Hf2Te3 in R-3 was studied in r2SCAN, where its formation energy from the elements equals -0.90 eV/atom.
Mg3ZnS4 in Pmn21 was studied in r2SCAN, where its K<sub>0</sub> equals 64 GPa.
Within HSE06, orthorhombic Bi2Se3 in Pnma is found to have a computed minimum direct energy gap of 1.53 eV. Experiment gives Bi2Se3 (tetradymite type, R-3m) a band gap of 0.28 eV.
Ag2SiTeS2 in Cmc21 was studied in HSE06+D3, where its net magnetization equals 0.00 Bohr magnetons per atom.